| Compound | Space group | Method | Result |
|---|---|---|---|
| La$_{4}$Ag$_{3}$Sb$_{8}$ | I$\bar{4}$2m, no. 121 | r²SCAN+rVV10 | plasma frequency 4.22 eV; rms Fermi velocity 6.90 ×10⁵ m/s; resistivity times mean free path 22.3 ×10⁻¹⁶ Ω m²; lowest plasma frequency 2.16 eV; highest plasma frequency 4.94 eV; resistivity times mean free path along best axis 17.5 ×10⁻¹⁶ Ω m² |
| RhPd$_{4}$In$_{5}$ | P4/mmm, no. 123 | DFT (r2SCAN) | plasma frequency 6.49 eV; rms Fermi velocity 8.96 ×10⁵ m/s; resistivity times mean free path 11.0 ×10⁻¹⁶ Ω m²; lowest plasma frequency 6.13 eV; highest plasma frequency 6.66 eV; resistivity times mean free path along best axis 10.2 ×10⁻¹⁶ Ω m² |
| CuInZrTe$_{3}$ | Pnma, no. 62 | r²SCAN+rVV10 | field gradient Vzz (Cu) 2.20 ×10²¹ V/m²; field gradient's asymmetry (Cu) 0.00; quadrupole coupling size (Cu) 11.7 MHz; highest NQR line (Cu) 5.85 MHz; field gradient Vzz (In) 4.03 ×10²¹ V/m²; field gradient's asymmetry (In) 0.39 |
| Rb$_{2}$BiSbO$_{4}$ | C2, no. 5 | r²SCAN shifted to the HSE06 gap | onset of direct absorption at 1 per μm 3.24 eV; computed onset above band gap 0.23 eV; onset of direct absorption at 10 per μm 4.31 eV; direct absorption at 589 nm 0.00 per μm; efficiency of an ideal solar cell 0.5 μm thick by direct absorption 2.7 % |